At the HISS level, near-interfacial O_i defect in an a-Al2O3/a-InGaZnO4 stack (distance to interface 1 = 4.4 Å, in a-InGaZnO4, CN(O) = 2 at q = +2, CN(Ga) = 2 and CN(Zn) = 1 at q = -2) (remark: one site in one model; a metastable level in HSE06; the defect moves or rebonds away from this site; not converged with the cell's size; the same calculation in HSE06 missed its lab check) shows a defect level (0/-1) above E_V of a-InGaZnO4 of 2.49 eV.

According to DFT-HSE06, C_O with added H near the a-SiO2/a-InGaZnO4 interface (1.7 Å deep in a-InGaZnO4, measured from interface 1) (remark: one site in one model; a metastable level; the passivant doesn't stay bonded at the defect; its depth differs with its charge; this method missed its lab check) has a defect level (0/-1) above E_V of a-InGaZnO4 of 2.02 eV.

According to DFT-r2SCAN, near-interfacial O_i defect in an a-HfO2/a-InGaZnO4 stack (d = 6.9 Å from interface 2 (a-InGaZnO4 side), In_1O_1Zn_1 neighbour shell at q = 0, Ga_1Zn_3 at q = -2) (remark: one site in one model; a metastable level in HSE06; the glass itself may hold the carrier; includes a wider rearrangement of the stack; the defect moves or rebonds away from this site; not converged with the cell's size; its depth differs with its charge; the same calculation in HSE06 missed its lab check) has a defect level (-1/-2) above E_V of a-InGaZnO4 of 0.15 eV.